{"compound": "NaLiNb2O6", "space_group": "R3", "method": "MACE-MPA-0 (machine-learned potential)", "formation energy [eV per atom]": -2.6}
{"compound": "fcc ruthenium(001) surface", "system": "film thickness 13.1 Å", "method": "DFT-LDA", "mean nearest-neighbour distance [Å]": 2.600, "slab thickness between the outermost nuclei [Å]": 11.08, "closest atom–atom distance [Å]": 2.571}
{"compound": "1T-platinum ditelluride", "method": "revPBE", "near-Fermi-level density of states (DOS, window half-width ≈ 0.2 eV) [states/eV per atom]": 0.424}
{"compound": "GaB3Sb2P2", "space_group": "Cmm2", "method": "MS2", "volume per atom [Å3/atom]": 17}
{"compound": "NiCO3", "space_group": "R-3c", "system": "neutral Ni vacancy, 40-atom cell", "method": "GGA-PBEsol", "mean radial displacement of the defect's first coordination shell (positive outward) [Å]": 0.151, "maximum host-atom displacement [Å]": 0.217}
{"compound": "YNi2", "space_group": "Fd-3m", "method": "GGA-PBEsol", "formation energy [eV per atom]": -0.4}
{"compound": "SiGeO4", "space_group": "C2221", "method": "PET-OMat-S (machine-learned potential)", "volume per atom [Å3/atom]": 15}
{"compound": "wurtzite aluminum arsenide", "space_group": "P63mc", "system": "neutral missing Al atom (v_Al), 36-site supercell, μ_Al at the Al-rich limit", "method": "MACE-MPA-0 (machine-learned potential)", "E_f [eV]": 3.6}